DFT results

A (1 1 0)-oriented surface of ZnPt₃O₆ (Cmmm) (half a plane of ZnPt termination above 2 O) was studied in r²SCAN, where its work function equals 5.12 eV. A random substitutional alloy of Zr₁.₅₂₄Ti₀.₄₇₆Cu (I4/mmm) was studied in r²SCAN, where its mixing energy equals 23.2 meV/atom, its interaction parameter equals 0.192 eV per shared site, its density equals 6.80 g/cm³ and its volume above Vegard's law equals 0.3 %. Within r2SCAN+rVV10, C₈H₆CuN₃ (P2₁/c) is found to have an exfoliation energy of 21.2 meV/Å², an exfoliation energy of 32 meV/atom, a layer ionisation energy of 4.14 eV and a layer electron affinity of 2.61 eV. Cs₅Sr (Cmmm) was studied in r²SCAN, where its magnetisation equals 0.004 T and its spin polarisation at Fermi level equals 10 %. The Pr_Na defect in NaYRuH₆ (F-43m) (optimal growth conditions for forming the defect) was studied in r2SCAN with HSE06 band edges (remark: further charges may be stable), where its formation energy with Fermi level at valence band top (charge +2) equals -5.42 eV. Within HSE, the (0001) surface of PbSb2O6-type SrSb2O6 (P-31m) (ending in half a plane of Sr over 3 O, from the bulk band edges) is found to have an ionization potential of 6.05 eV. Diffusion of interstitial Mo in tetragonal stannous oxide (q = +2, unpaired electrons: 2) was studied in HSE (remark: The search reached its limit of time before it had tried every likely hop, so a lower path is likelier than usual), where its migration barrier (within the (0 0 1) plane) equals 1.55 eV. Within r2SCAN with HSE06 band edges, the In_Si defect in C40 tungsten disilicide (optimal growth conditions for forming the defect) is found to have a formation energy with Fermi level at valence band top (charge 0) of 1.85 eV and a formation energy with Fermi level at valence band top (charge -1) of 1.86 eV.